Sn4Se5S (space group #10) by HSE12s → calculated energy gap 0.0 eV
Mg3BN3 (space group P4/mmm), -1.2% uniaxial strain along [110] by LDA → calculated minimum direct band gap 0.478 eV
Rb2Ca2AsSb (space group #99) by TASK (remark: doubtful) → hole eff. mass (directional harmonic avg.) 4.697 m₀
PbZn2SeTe2 (space group #156) by LDA → electronic DOS in a window of about ±0.2 eV centered on the Fermi energy 0.185 states/eV per atom
YCO3F (space group #189) by PBEsol → average volume per atom 11 Å³/atom
ZrPd3B (space group #221) by PBEsol → ΔE_f -0.4 eV atom⁻¹
TlInZnSiTe4 (space group #23), +1.5% uniaxial deformation along [100] by HSE06 → a 6.898 Å, unit-cell parameter b 8.475 Å, c-axis lattice parameter 8.529 Å, volumetric mass density 6.149 g/cm3, avg. NN distance r_NN 2.783 Å, shortest bond length from Zn to its first coordination sphere 2.704 Å
3R-molybdenum(IV) selenide (space group #160) by PBEsol on HSE06 bands + SOC → mobility of holes parallel to the basal plane at T = 300 K 225.7 cm²/Vs, μ_h (∥ c, 300 K) 118.1 cm²/Vs, hole mobility along the stress direction at 300 K 225.7 cm²/Vs, 300 K mobility of holes averaged over directions perpendicular to the stress 171.9 cm²/Vs
K2Ba2GaBO6 (space group Cm) by evGW@r²SCAN → calculated energy gap 5.4 eV
BaCaZnAs2 (space group #36) by r2SCAN → volumetric mass density 4.880 g/cm3, avg. NN distance r_NN 2.797 Å, a 4.345 Å, unit-cell parameter b 17.29 Å, c-axis lattice parameter 7.113 Å, average nearest-neighbor distance around As (CN = 2) 2.618 Å
Sr2RuGa (space group #160) by PET-MAD-S 1.6 (machine-learned potential) → average volume per atom 33 Å³/atom
Cs2NaCdF6 (space group #225), +1.2% isotropic strain within the (001) plane by HSE06 → electronic DOS in a window of about ±0.2 eV centered on the Fermi energy 0.548 states/eV per atom, strain energy per atom -2.932 meV/atom, mean in-plane normal stress in the tension-positive convention 0.362 GPa
Li2ClBr (space group #166) by HSE06 → a 3.748 Å, c-axis lattice parameter 18.34 Å, volumetric mass density 2.885 g/cm3, avg. NN distance r_NN 2.627 Å
Ba3SiO (space group #74) by optPBE-vdW → average volume per atom 31 Å³/atom
HfMgAl2 (space group #123) by PET-OMat-S (machine-learned potential) → arithmetic mean of the Voigt and Reuss shear moduli 64.58 GPa, Young's modulus (Voigt–Reuss–Hill average) 156.0 GPa, stiffness matrix element C11 157.5 GPa, stiffness matrix element C12 47.80 GPa, stiffness matrix element C13 55.18 GPa, stiffness matrix element C33 170.8 GPa
In2Ga2S3Se (space group #160), under biaxial strain of +2% in the (0001) plane, other dimensions fixed by HSE06+D3(BJ) → calculated energy gap 1.4 eV